## bare TiN(100) slab, reaction CoCp2 → C10H9Co* + H* (by C-H scission, with the H going to the surface's N; CoCp2 = bis(cyclopentadienyl)cobalt), 1.16 nm² cell
r2SCAN+rVV10 results
length of the new H-N bond in the product: 1.04 Å

## Si(100)-(2×1), with one H on each dimer atom, reaction Si-H* + Mo(NtBu)2(NMe2)2 → Si-(Mo(NtBu)2(NMe2)2·H)* (Mo(NtBu)2(NMe2)2 = bis(tert-butylimido)bis(dimethylamido)molybdenum), 2.36 nm² cell
r2SCAN+rVV10 results
length of the new H-N bond in the product: 1.01 Å
length of the new N-Si bond in the product: 1.74 Å

## bare c-TaN(100) (distorted), reaction MoO2(acac)2 → C10H13MoO6* + H* (by C-H scission, with the H going to the surface's N; MoO2(acac)2 = bis(acetylacetonato)dioxomolybdenum), 1.54 nm² cell
r2SCAN+rVV10 results
remark: other bonds change too; the ideal slab's distortion is peculiar to this cell
length of the new H-N bond in the product: 1.02 Å